{"formula": "gaseous WO(NH2)2", "case": "name: diamidooxotungsten", "xc": "ωB97X-D3(BJ)", "zero-point energy [eV]": 1.471, "lowest harmonic vibrational frequency [cm⁻¹]": 160, "maximum harmonic vibrational wavenumber [cm⁻¹]": 3676}
{"formula": "gaseous AlEt2", "case": "name: diethylaluminium", "xc": "ωB97X-D3(BJ)", "zero-point energy [eV]": 3.505}
{"formula": "gaseous SiEtF2", "case": "name: ethyldifluorosilicon", "xc": "ωB97X-D3(BJ)", "zero-point energy [eV]": 1.950}
{"formula": "gaseous TiCpH⁻", "case": "quartet, anion of: (cyclopentadienyl)hydridotitanium", "xc": "ωB97X-D3(BJ)", "remark": "a ground state's spin is unsure; more diffuse functions might bind the anion more", "zero-point energy [eV]": 2.340}
{"formula": "gaseous MoMeCl2⁻", "case": "quintet, anion of: dichloro(methyl)molybdenum", "xc": "ωB97X-D3(BJ)", "zero-point energy [eV]": 0.981, "lowest harmonic vibrational frequency [cm⁻¹]": 32, "maximum harmonic vibrational wavenumber [cm⁻¹]": 3085}
{"formula": "gaseous CF3OO⁻", "case": "singlet, anion of: trifluoromethylperoxyl radical", "xc": "ωB97X-D3(BJ)", "zero-point energy [eV]": 0.524, "lowest harmonic vibrational frequency [cm⁻¹]": 143, "maximum harmonic vibrational wavenumber [cm⁻¹]": 1369}
{"formula": "gaseous NbCl4(NHMe)⁺", "case": "doublet, cation of: tetrachloro(methylamido)niobium", "xc": "ωB97X-D3(BJ)", "remark": "the ion is at best metastable", "zero-point energy [eV]": 1.598}
{"formula": "gaseous TaF4(NHMe)⁻", "case": "doublet, anion of: tetrafluoro(methylamido)tantalum", "xc": "ωB97X-D3(BJ)", "zero-point energy [eV]": 1.666}
{"formula": "gaseous HfCpMe", "case": "name: (cyclopentadienyl)(methyl)hafnium", "xc": "ωB97X-D3(BJ)", "zero-point energy [eV]": 3.182}
{"formula": "gaseous NbF5(AsH3)⁻", "case": "doublet, anion of: (arsine)pentafluoroniobium", "xc": "ωB97X-D3(BJ)", "zero-point energy [eV]": 0.924}
{"formula": "gaseous Hf(OMe)4(NCMe)⁺", "case": "doublet, cation of: (acetonitrile)tetramethoxohafnium", "xc": "ωB97X-D3(BJ)", "zero-point energy [eV]": 5.765}
{"formula": "gaseous HfCp(OMe)2", "case": "name: (cyclopentadienyl)dimethoxohafnium", "xc": "ωB97X-D3(BJ)", "zero-point energy [eV]": 4.558}
{"formula": "gaseous Si(OEt)4", "case": "name: tetraethoxysilane (TEOS)", "xc": "ωB97X-D3(BJ)", "zero-point energy [eV]": 7.852}
{"formula": "gaseous HfCpBr3⁺", "case": "doublet, cation of: tribromo(cyclopentadienyl)hafnium", "xc": "ωB97X-D3(BJ)", "zero-point energy [eV]": 2.348}
{"formula": "gaseous Fe(O2CH)⁻", "case": "quintet, anion of: (formato)iron", "xc": "ωB97X-D3(BJ)", "zero-point energy [eV]": 0.611, "lowest harmonic vibrational frequency [cm⁻¹]": 57, "maximum harmonic vibrational wavenumber [cm⁻¹]": 2893}
{"formula": "gaseous GaOI", "case": "name: iodooxogallium", "xc": "ωB97X-D3(BJ)", "zero-point energy [eV]": 0.095}